- ordered VW0.5Mo0.5(221) surface [F-43m]: DFT-r2SCAN surface energy per unit area 3.25 J/m²
- CuPdY(111) surface [Pmma]: DFT-r2SCAN surface energy per unit area 1.09 J/m²
- TlMgCa(210) surface [Pnma]: r²SCAN+rVV10 surface energy per unit area 0.82 J/m²
- nickel dioxide(100) surface [Pa-3]: DFT-r2SCAN surface energy per unit area 1.04 J/m²
- NiCeGe(11-24) surface [P63/mmc]: DFT-r2SCAN surface energy per unit area 1.28 J/m²
- Ge3TeSe2(11-20) surface [P3m1]: DFT-r2SCAN surface energy per unit area 0.27 J/m²
- chromium metaphosphate(10-1) surface [Cc]: r²SCAN+U+rVV10 surface energy per unit area 1.32 J/m²
- monazite-type lanthanum arsenate(011) surface: DFT-r2SCAN surface energy per unit area 0.56 J/m²
- Fe12Zr2P7(10-10) surface [P-6]: DFT-r2SCAN surface energy per unit area 1.85 J/m²
- CdCu2SiSe4(230) surface [Pmn21]: r²SCAN+rVV10 (remark: perhaps lowered by a distortion) surface energy per unit area 0.44 J/m²
- MgP2 [C2/c], (11-1) surface: DFT-r2SCAN surface energy per unit area 0.59 J/m²
- NpLi4O5(001) surface [I4/m]: DFT-r2SCAN surface energy per unit area 0.65 J/m²
- La2Zn12Al5 [R-3m], (11-20) surface: DFT-r2SCAN surface energy per unit area 0.92 J/m²
- BiPr3O4Br4(011) surface [Pmm2]: DFT-r2SCAN surface energy per unit area 0.58 J/m²
- cadmium metagermanate(110) surface [C2/c]: DFT-r2SCAN surface energy per unit area 0.76 J/m²
- As4S4 [C2/c], (11-2) surface: r²SCAN+rVV10 surface energy per unit area 0.18 J/m²